* La2Cr2Si2N (C2/m, monoclinic): r²SCAN volume scaling exponent of the magnetic moment 1.07, bulk modulus B 95.1 GPa
* CuC12N4H8Br2 (P-1, triclinic): r2SCAN+rVV10 H 1s electron count per atom (filled states) 0.7, occupied H 1s band center relative to the valence band maximum -6.60 eV, Br 4p electron count per atom (filled states) 5.6, occupied Br 4p band center relative to the valence band maximum -1.18 eV
* YNi2B2 (C2/c, monoclinic): r²SCAN 4d-projected local density of states at the Fermi level per eV per yttrium atom 0.55, 3d-projected local density of states at the Fermi level per eV per nickel atom 0.44, 2p-projected local density of states at the Fermi level per eV per boron atom 0.29
* ScZnInGa (Pmmm, orthorhombic): r²SCAN spectral reflectance R(λ) at 450 nm 65 %, spectral reflectance R(λ) at 550 nm 68 %, spectral reflectance R(λ) at 633 nm 68 %, spectral reflectance R(λ) at 650 nm 68 %
* Cs2TlScBr6 (R-3, rhombohedral): HSE calculated VBM–CBM gap 4.0 eV
* RbPHS3 (C2/m, monoclinic): r²SCAN CBM effective mass 0.54 mₑ
* geversite (platinum diantimonide): r²SCAN ratio of bulk modulus to shear modulus 1.66, longitudinal speed of sound 4.47 km/s, shear wave velocity 2.58 km/s, average elastic wave velocity vm 2.87 km/s, θD 301 K, minimum lattice thermal conductivity κ_min 0.66 W m-1 K-1 [lab value: Debye temperature = 330 K (pyrite, single crystal, 0 K, calorimetric, approximate)]
* MgIn2VF6 (Fm-3m, cubic): r2SCAN+U atomic volume 14 Å³/atom